First-principles data

We ran r2SCAN on vysotskite (PdS) (space group P42/m) (+1.2% uniaxial strain along [100]) (remark: doubtful: the gap is so narrow that the bands may be crossed or inverted) and found that its theoretical band gap is 0.1 eV. As measured, unstrained PdS (P42/m) has a band gap of 1.6 eV.
We ran TM on orthorhombic PbHf5 (space group Cmmm) and found that its theoretical band gap is 0.0 eV.